* grain-boundary diffusion of Ga along the Σ11 (113)[1-10] symmetric tilt boundary of fcc Ir: RPBE (remark: the same calculation in r2SCAN missed its lab check) relative stability of substitutional Ga (energy above the lowest-energy Ga state there) 0.00 eV, energy difference between the substitutional Ga–vacancy pair on Ir sites and the most stable state of Ga there 1.05 eV